Calculated properties

SbAsP2 (P1) by revPBE+D3(BJ) (remark: doubtful: it includes the strain energy of another functional's geometry) => excess enthalpy over a mechanical mixture of Cmc21 AsP and Cmc21 SbP 16.68 meV per atom